Simulation summary

Task: estimate the MN15-L result for CuNiO2 (Pmmm) (1 + 1 superlattice).
Answer: near-Fermi-level density of states (DOS, window half-width ≈ 0.4 eV) 0.455 states/eV per atom

Q: What does DFT (r2SCAN) give for trigonal AlAg (P-3m1) (m/n superlattice, m = 4, n = 4)?
A: The near-Fermi-level density of states (DOS, window half-width ≈ 0.4 eV) is 0.284 states/eV per atom.

Task: estimate the DFT (PBEsol) result for orthorhombic Ba2Ca2Mg3Cd (Cmm2) (m/n superlattice, m = 2, n = 2).
Answer: near-Fermi-level density of states (DOS, window half-width ≈ 0.4 eV) 0.878 states/eV per atom

Q: What does DFT (LDA) give for trigonal Sc2C (P-3m1)?
A: The near-Fermi-level density of states (DOS, window half-width ≈ 0.4 eV) is 0.869 states/eV per atom.

Q: What does r2SCAN+D3(BJ) give for tetragonal Zr4Ag (I4/mmm)?
A: The near-Fermi-level density of states (DOS, window half-width ≈ 0.4 eV) is 0.926 states/eV per atom.

Q: What does hybrid DFT (HSE06) give for TaNb3Co2Ni2 (I4mm) (1 + 1 superlattice)?
A: The near-Fermi-level density of states (DOS, window half-width ≈ 0.4 eV) is 0.393 states/eV per atom.

Task: estimate the OFR2 result for Cu3Ru3Ir2 (P-3m1) (2 + 2 superlattice).
Answer: near-Fermi-level density of states (DOS, window half-width ≈ 0.4 eV) 0.842 states/eV per atom

Q: What does BEEF-vdW give for orthorhombic ZrHf2Se (Cmcm)?
A: The near-Fermi-level density of states (DOS, window half-width ≈ 0.4 eV) is 0.636 states/eV per atom.

Q: What does r2SCAN-L give for PuSn2 (P6/mmm)?
A: The near-Fermi-level density of states (DOS, window half-width ≈ 0.4 eV) is 1.573 states/eV per atom, the near-EF spin polarization is 59.48 % and the maximum spin magnetic moment on a single atom is 5.524 Bohr magnetons.

Q: What does DFT (LDA) give for Fe4Co2SiGe (P-4m2) (1 + 1 superlattice)?
A: The near-Fermi-level density of states (DOS, window half-width ≈ 0.4 eV) is 0.770 states/eV per atom, the near-EF spin polarization is -11.63 % and the maximum spin magnetic moment on a single atom is 2.591 Bohr magnetons.

Task: estimate the DFT (r2SCAN) result for rhombohedral Hf4CuZnGa2 (R-3m).
Answer: near-Fermi-level density of states (DOS, window half-width ≈ 0.4 eV) 0.553 states/eV per atom

Task: estimate the hybrid DFT (HSE06) result for CoPdB2 (Pmc21) (1 + 1 superlattice).
Answer: near-Fermi-level density of states (DOS, window half-width ≈ 0.4 eV) 0.314 states/eV per atom

Q: What does OFR2 give for cubic MnFe (Pm-3m)?
A: The near-Fermi-level density of states (DOS, window half-width ≈ 0.4 eV) is 1.266 states/eV per atom, the near-EF spin polarization is 65.79 % and the maximum spin magnetic moment on a single atom is 1.905 Bohr magnetons.

Task: estimate the hybrid DFT (HSE06) result for monoclinic Zr3Pt2Ni (P21/m).
Answer: near-Fermi-level density of states (DOS, window half-width ≈ 0.4 eV) 0.525 states/eV per atom

Task: estimate the DFT (r2SCAN) result for orthorhombic Ru2NiPt8Au (Pmm2) (m/n superlattice, m = 2, n = 2).
Answer: near-Fermi-level density of states (DOS, window half-width ≈ 0.4 eV) 1.043 states/eV per atom, near-EF spin polarization -2.23 % and maximum spin magnetic moment on a single atom 1.634 Bohr magnetons

Task: estimate the DFT (LDA) result for MnCu4ZnAl2 (P4/mmm).
Answer: near-Fermi-level density of states (DOS, window half-width ≈ 0.4 eV) 0.394 states/eV per atom, near-EF spin polarization -16.41 % and maximum spin magnetic moment on a single atom 2.844 Bohr magnetons

Task: estimate the DFT (PBEsol) result for FeIr2Co (P4/mmm).
Answer: near-Fermi-level density of states (DOS, window half-width ≈ 0.4 eV) 1.273 states/eV per atom, near-EF spin polarization 2.59 %, maximum spin magnetic moment on a single atom 2.087 Bohr magnetons, orbital magnetic moment of the most magnetic element 0.086 Bohr magnetons, G_Hill 179.2 GPa and VRH-averaged elastic modulus E 445.3 GPa

Task: estimate the DFT (r2SCAN) result for tetragonal Ti2RhAu3 (P4mm).
Answer: near-Fermi-level density of states (DOS, window half-width ≈ 0.4 eV) 0.627 states/eV per atom

Q: What does SOGGA give for Co2Pt (Pnma)?
A: The near-Fermi-level density of states (DOS, window half-width ≈ 0.4 eV) is 1.116 states/eV per atom, the near-EF spin polarization is -51.82 % and the maximum spin magnetic moment on a single atom is 1.765 Bohr magnetons.

Q: What does hybrid DFT (HSE06) give for hexagonal NbIr3 (P63/mmc)?
A: The near-Fermi-level density of states (DOS, window half-width ≈ 0.4 eV) is 0.284 states/eV per atom.

Task: estimate the OFR2 result for cubic MoMnFeGa (F-43m).
Answer: near-Fermi-level density of states (DOS, window half-width ≈ 0.4 eV) 0.453 states/eV per atom

Q: What does r2SCAN+rVV10 give for orthorhombic TiNi5 (Cmmm)?
A: The near-Fermi-level density of states (DOS, window half-width ≈ 0.4 eV) is 1.041 states/eV per atom.

Q: What does DFT (r2SCAN) give for monoclinic HfZrZnN (C2/m) (m/n superlattice, m = 2, n = 2)?
A: The near-Fermi-level density of states (DOS, window half-width ≈ 0.4 eV) is 0.392 states/eV per atom.

Q: What does SCAN give for cubic Ta3Te (Pm-3n)?
A: The near-Fermi-level density of states (DOS, window half-width ≈ 0.4 eV) is 0.477 states/eV per atom.